DFT results

At the r²SCAN+rVV10 level, a substitutional Li atom in gray tin (Sn) (substituted fraction x = 1/32) (remark: doubtful) shows a substitution energy of 1.30 eV.

At the PET-MAD-S 1.6 (machine-learned potential) level, a Te atom occupying a Sb lattice site in FrPbSb (#12) (substituted fraction x = 1/12) shows a substitution energy of -0.49 eV.

According to hybrid DFT (HSE06), a Pt atom occupying a Nb lattice site (11-fold site) in Nb5Si3 (#69) (substituted fraction x = 1/20) (remark: doubtful) has a substitution energy of 1.29 eV.

At the DFT (r2SCAN) level, a Zn atom occupying a W lattice site in WAs2 (#12) (substituted fraction x = 1/12) shows a substitution energy of 1.09 eV.

At the SCAN+rVV10 level, a Sb atom occupying an Al lattice site in Rh2O3(II)-type Al2O3 (substituted fraction x = 1/16) (remark: doubtful: it includes the strain energy of another functional's geometry) shows a substitution energy of 7.98 eV.

According to hybrid DFT (HSE06), an Ag atom occupying a Zn lattice site in RuRhZnSn (#216) (substituted fraction x = 1/8) has a substitution energy of 1.68 eV.

At the DFT (LDA) level, a Sn atom occupying an In lattice site (site 1 of 8) in In4P3Sb (#1) (substituted fraction x = 1/16) (remark: doubtful: it includes the strain energy of another functional's geometry) shows a substitution energy of 0.94 eV.

At the DFT (r2SCAN) level, a Co atom occupying an Al lattice site in gamma TiAl (substituted fraction x = 1/16) (remark: doubtful: the cells may be in different spin or electronic states, so their differences needn't come from the stated change) shows a substitution energy of 0.46 eV.

According to optB88-vdW, Sb substituting for Bi in La5Cu2Bi (I4/mcm) (1 in 4) (remark: doubtful: it includes the strain energy of another functional's geometry) has a substitution energy of -0.48 eV.

According to vdW-DF-C09, a Bi atom occupying a Sn lattice site in Cu10Sn3 (#176) (substituted fraction x = 1/6) (remark: doubtful: it includes the strain energy of another functional's geometry) has a substitution energy of 1.10 eV.

At the MACE-MPA-0 (machine-learned potential) level, a K atom occupying a Sr lattice site (7-fold site) in Sr4HgPb2 (#166) (substituted fraction x = 1/16) shows a substitution energy of 0.85 eV.

According to SevenNet-l3i5 (machine-learned potential), Br substituting for O (6-fold site) in BaZrO3 (I4/mcm) (1 in 24) has a substitution energy of 4.48 eV.

At the hybrid DFT (HSE06) level, In substituting for Sn in CaMn2SnO6 (R3) (1 in 4) (remark: doubtful: it includes the strain energy of another functional's geometry) shows a substitution energy of 1.38 eV.

According to DFT-PBEsol, a Sn atom occupying an Al lattice site in CoGa4Al (#140) (substituted fraction x = 1/4) has a substitution energy of 0.78 eV.

According to DFT-PBEsol, a vanadium atom occupying a Mo lattice site in MoNi2Si3 (#26) (substituted fraction x = 1/4) has a substitution energy of 0.13 eV.

According to DFT-PBEsol, an I atom occupying a Te lattice site (site 6 of 7) in Zr3TiSeTe7 (#156) (substituted fraction x = 1/21) (remark: doubtful: it includes the strain energy of another functional's geometry) has a substitution energy of -0.55 eV.